At the r2SCAN+U level, Ba5Pu2O12 (barium plutonium oxide) (P-1) shows an electrons per atom (filled shells, Ba 5p) of 5.9, a band centre from the valence band top (filled shells, Ba 5p) of -10.61 eV, an electrons per atom (filled shells, Pu 6d) of 1.7, a band centre from the valence band top (filled shells, Pu 6d) of -2.81 eV, an electrons per atom (filled shells, Pu 5f) of 4.7 and a band centre from the valence band top (filled shells, Pu 5f) of -1.62 eV.
At the r2SCAN level, Y2ZrSe5 (yttrium zirconium selenide) (Pnma) shows an electrons per atom (filled shells, Y 4d) of 1.8, an electrons per atom (filled shells, Zr 4d) of 2.6, an electrons per atom (filled shells, Se 4p) of 4.6 and a band centre from the valence band top (filled shells, Se 4p) of -2.58 eV.
According to r2SCAN, Sm2SiO4Se (Pbcm) has an electrons per atom (filled shells, Sm 5d) of 1.3, a band centre from the valence band top (filled shells, Sm 5d) of -4.47 eV, an electrons per atom (filled shells, Si 3p) of 0.9, a band centre from the valence band top (filled shells, Si 3p) of -6.56 eV, an electrons per atom (filled shells, O 2p) of 5.0 and a band centre from the valence band top (filled shells, O 2p) of -4.96 eV.
According to r2SCAN+rVV10, La6Sn2Te3Se (C2/m) has an electrons per atom (filled shells, La 5d) of 2.1, a band centre from the Fermi level (filled shells, La 5d) of -2.61 eV, an electrons per atom (filled shells, La 4f) of 0.2, a band centre from the Fermi level (filled shells, La 4f) of -1.90 eV, an electrons per atom (filled shells, Sn 5s) of 1.3 and a band centre from the Fermi level (filled shells, Sn 5s) of -6.85 eV.
At the r2SCAN+rVV10 level, C10H24GaN3 (P-1) shows an electrons per atom (filled shells, Ga 4p) of 1.3, a band centre from the valence band top (filled shells, Ga 4p) of -2.12 eV, an electrons per atom (filled shells, C 2p) of 3.1 and a band centre from the valence band top (filled shells, C 2p) of -5.01 eV.
At the r2SCAN+U level, Ca4ZnCoSi4O14 (P-4) shows an electrons per atom (filled shells, Zn 3d) of 9.9, a band centre from the valence band top (filled shells, Zn 3d) of -4.59 eV, an electrons per atom (filled shells, Co 3d) of 7.2, a band centre from the valence band top (filled shells, Co 3d) of -2.29 eV, an electrons per atom (filled shells, Si 3p) of 0.9 and a band centre from the valence band top (filled shells, Si 3p) of -5.09 eV.
According to r2SCAN, Rh3Zn2Ge (rhodium zinc germanide) (Cmmm) has an electrons per atom (filled shells, Ge 4p) of 2.8 and a band centre from the Fermi level (filled shells, Ge 4p) of -4.89 eV.
According to r2SCAN, BiZrGe2O8 (I-4m2) has an electrons per atom (filled shells, Bi 6s) of 1.5, a band centre from the Fermi level (filled shells, Bi 6s) of -8.53 eV, an electrons per atom (filled shells, Bi 6p) of 1.1, a band centre from the Fermi level (filled shells, Bi 6p) of -5.02 eV, an electrons per atom (filled shells, Zr 4d) of 1.7 and a band centre from the Fermi level (filled shells, Zr 4d) of -4.23 eV.
At the r2SCAN level, Ba2Au3Ga4Si (barium gold gallium silicide) (P-4m2) shows an electrons per atom (filled shells, Ga 4p) of 2.4, a band centre from the Fermi level (filled shells, Ga 4p) of -3.01 eV, an electrons per atom (filled shells, Si 3p) of 2.9 and a band centre from the Fermi level (filled shells, Si 3p) of -3.20 eV.
At the r2SCAN level, BaLaMnN4 (barium lanthanum manganese nitride) (P2_1/m) shows an electrons per atom (filled shells, Mn 3d) of 5.0, a band centre from the valence band top (filled shells, Mn 3d) of -3.81 eV, an electrons per atom (filled shells, N 2p) of 4.0 and a band centre from the valence band top (filled shells, N 2p) of -2.10 eV.
At the r2SCAN+rVV10 level, MnTeS2 (P2/m) shows an electrons per atom (filled shells, S 3p) of 4.6 and a band centre from the Fermi level (filled shells, S 3p) of -3.63 eV.
At the r2SCAN+rVV10 level, Tl3U2VSe6 (thallium uranium vanadium selenide) (C2/m) shows an electrons per atom (filled shells, V 3d) of 3.7, a band centre from the valence band top (filled shells, V 3d) of -1.50 eV, an electrons per atom (filled shells, Se 4p) of 4.5 and a band centre from the valence band top (filled shells, Se 4p) of -3.30 eV.
According to r2SCAN+U, GeVMoO6 (Pc) has an electrons per atom (filled shells, Ge 4s) of 0.6, a band centre from the valence band top (filled shells, Ge 4s) of -8.83 eV, an electrons per atom (filled shells, Ge 4p) of 0.9, a band centre from the valence band top (filled shells, Ge 4p) of -6.17 eV, an electrons per atom (filled shells, V 3d) of 2.9 and a band centre from the valence band top (filled shells, V 3d) of -3.44 eV.
According to r2SCAN+rVV10, copper(II) hypophosphite (P2_1/c) has an electrons per atom (filled shells, O 2p) of 5.0 and a band centre from the valence band top (filled shells, O 2p) of -3.47 eV.
At the r2SCAN level, Sc3Cu4Ge4 (scandium copper germanide) (Immm) shows an electrons per atom (filled shells, Ge 4p) of 3.4 and a band centre from the Fermi level (filled shells, Ge 4p) of -3.32 eV.
According to r2SCAN, In3PO4 (P6_3) has an electrons per atom (filled shells, O 2p) of 4.9 and a band centre from the valence band top (filled shells, O 2p) of -5.54 eV.
At the r2SCAN level, KTeOF3 (P4_2/n) shows an electrons per atom (filled shells, O 2p) of 5.0, a band centre from the valence band top (filled shells, O 2p) of -2.33 eV, an electrons per atom (filled shells, F 2p) of 5.7 and a band centre from the valence band top (filled shells, F 2p) of -3.13 eV.
At the r2SCAN level, CaMg5Pt2 intermetallic (Immm) shows an electrons per atom (filled shells, Pt 5d) of 9.5 and a band centre from the Fermi level (filled shells, Pt 5d) of -3.37 eV.
At the r2SCAN level, Sc3ZrIn intermetallic (C2/m) shows an electrons per atom (filled shells, Sc 3d) of 1.8, a band centre from the Fermi level (filled shells, Sc 3d) of -1.08 eV, an electrons per atom (filled shells, Zr 4d) of 3.2, a band centre from the Fermi level (filled shells, Zr 4d) of -1.09 eV, an electrons per atom (filled shells, In 5s) of 1.3 and a band centre from the Fermi level (filled shells, In 5s) of -5.75 eV.
At the r2SCAN+rVV10 level, C3H12N12O2 (P-1) shows an electrons per atom (filled shells, N 2p) of 3.3 and a band centre from the valence band top (filled shells, N 2p) of -4.59 eV.
At the r2SCAN level, Sr2SiO3Cl2 (I4/m) shows an electrons per atom (filled shells, Si 3p) of 0.9, a band centre from the valence band top (filled shells, Si 3p) of -4.00 eV, an electrons per atom (filled shells, O 2p) of 5.2, a band centre from the valence band top (filled shells, O 2p) of -2.05 eV, an electrons per atom (filled shells, Cl 3p) of 5.8 and a band centre from the valence band top (filled shells, Cl 3p) of -1.05 eV.
According to r2SCAN, MnTa4C2S4 (P2/m) has an electrons per atom (filled shells, Mn 3d) of 5.4, a band centre from the Fermi level (filled shells, Mn 3d) of -4.03 eV, an electrons per atom (filled shells, Ta 5d) of 3.8, an electrons per atom (filled shells, C 2p) of 3.4, a band centre from the Fermi level (filled shells, C 2p) of -5.31 eV and an electrons per atom (filled shells, S 3p) of 4.7.
According to r2SCAN, La2ON (R-3m) has an electrons per atom (filled shells, La 5d) of 1.5, a band centre from the Fermi level (filled shells, La 5d) of -3.00 eV, an electrons per atom (filled shells, La 4f) of 0.2, a band centre from the Fermi level (filled shells, La 4f) of -2.91 eV, an electrons per atom (filled shells, O 2p) of 4.8 and a band centre from the Fermi level (filled shells, O 2p) of -4.95 eV.
According to r2SCAN+U, Rb3CuPd2F9 (C2/m) has an electrons per atom (filled shells, F 2p) of 5.7 and a band centre from the valence band top (filled shells, F 2p) of -3.85 eV.
According to r2SCAN+rVV10, LaY3Se6 (P21/m) has an electrons per atom (filled shells, La 5d) of 1.8, an electrons per atom (filled shells, La 4f) of 0.2, a band centre from the valence band top (filled shells, La 4f) of -1.66 eV, an electrons per atom (filled shells, Y 4d) of 1.7, an electrons per atom (filled shells, Se 4p) of 4.7 and a band centre from the valence band top (filled shells, Se 4p) of -2.26 eV.
At the r2SCAN level, Li3CuO2 (Ibam) shows an electrons per atom (filled shells, Cu 3d) of 9.6, a band centre from the valence band top (filled shells, Cu 3d) of -2.59 eV, an electrons per atom (filled shells, O 2p) of 5.4 and a band centre from the valence band top (filled shells, O 2p) of -4.20 eV.
According to r2SCAN+rVV10, C12H17MnN3 (P-1) has an electrons per atom (filled shells, C 2p) of 2.8 and a band centre from the valence band top (filled shells, C 2p) of -6.29 eV.
At the r2SCAN level, Ca3PdIn3Sn2 intermetallic (P-62m) shows an electrons per atom (filled shells, Pd 4d) of 9.4, a band centre from the Fermi level (filled shells, Pd 4d) of -2.93 eV, an electrons per atom (filled shells, In 5s) of 1.2, a band centre from the Fermi level (filled shells, In 5s) of -5.63 eV, an electrons per atom (filled shells, In 5p) of 2.4 and a band centre from the Fermi level (filled shells, In 5p) of -2.74 eV.
According to r2SCAN, Ca2AgIn3 intermetallic (Pmm2) has an electrons per atom (filled shells, Ag 4d) of 9.8, a band centre from the Fermi level (filled shells, Ag 4d) of -4.99 eV, an electrons per atom (filled shells, In 5s) of 1.3, a band centre from the Fermi level (filled shells, In 5s) of -5.75 eV, an electrons per atom (filled shells, In 5p) of 2.7 and a band centre from the Fermi level (filled shells, In 5p) of -2.28 eV.
According to r2SCAN, calcium pentafluoroaluminate (Immm) has an electrons per atom (filled shells, Al 3p) of 0.5, a band centre from the valence band top (filled shells, Al 3p) of -3.16 eV, an electrons per atom (filled shells, F 2p) of 5.7 and a band centre from the valence band top (filled shells, F 2p) of -1.73 eV.
According to r2SCAN, Rh4In3Al intermetallic (P4/mmm) has an electrons per atom (filled shells, Al 3p) of 2.0 and a band centre from the Fermi level (filled shells, Al 3p) of -4.26 eV.
According to r2SCAN, Cu4GaAl intermetallic (C2/m) has an electrons per atom (filled shells, Cu 3d) of 9.7, a band centre from the Fermi level (filled shells, Cu 3d) of -3.67 eV, an electrons per atom (filled shells, Ga 4s) of 1.2, a band centre from the Fermi level (filled shells, Ga 4s) of -7.47 eV, an electrons per atom (filled shells, Ga 4p) of 2.8 and a band centre from the Fermi level (filled shells, Ga 4p) of -4.30 eV.